DFT results

We ran DFT-PBEsol on vanadium incorporated on the Ag sublattice in orthorhombic AgCNS in No. 58 (site fraction 1/8) and found that its total spin magnetic moment of the cell is 4 μB.
We ran DFT-r2SCAN on tetragonal W₂B in No. 140 and found that its D(E) averaged from about 0.4 eV below to about 0.4 eV above EF is 0.503 states/eV per atom.